First-principles data

## clean Si(001)-(2×1) surface with As as the topmost atomic layer, neutral Ga atom on Si's site, in-plane supercell area 2.36 nm²
HSE06-D3(BJ)//r2SCAN+rVV10 results
remark: r2SCAN+rVV10 missed its lab check; includes a rearrangement of the surface; its electronic state is in doubt
energy change on moving the atom from the ninth to the third layer, beneath a dimer row: 0.08 eV